At the LDA level, MgPb2S2Se (space group P-3m1, #164) (remark: doubtful: the gap is so narrow that the bands may be inverted) shows a CBM effective mass of 0.25 mₑ.
At the HSE06 level, the calcium zirconium titanium oxide CaZrTi2O7 (space group C2, #5) shows a lattice constant a of 6.676 Å, a unit-cell edge length b of 9.126 Å and a c-axis lattice parameter of 5.153 Å.